Calculated properties

| Crystal | Symmetry | Method | E_form [eV/atom] |
|---|---|---|---|
| Sc2Ni2Sn3 | Cmcm | DFT-r2SCAN | -0.47 |
| Ag4Zn5Ga2 | C2/m | DFT-r2SCAN | 0.03 |
| Ti4Ta4Nb3 | C2/m | DFT-r2SCAN | 0.04 |
| ScRuIrGa | F-43m | DFT-r2SCAN | -0.70 |